compound & symmetry & case & method & remark & result \\
\hline
Al3B3N5P & P-6m2 & - & HSE06@PBE & - & calculated band gap 0.50 eV \\
alpha-yttrium & - & - & PBE & without LO-TO splitting & highest zone-center phonon 152 cm⁻¹ \\
VGe2Sb & P3m1 & at 2 GPa & rev-vdW-DF2 & - & density of states within about 0.4 eV of the Fermi level 0.719 states/eV per atom \\
SnSi5Ge6 & P3m1 & -3% biaxial strain in the (0001) plane & GFN1-xTB (tight binding) & - & volume 22.9 Å³ per atom \\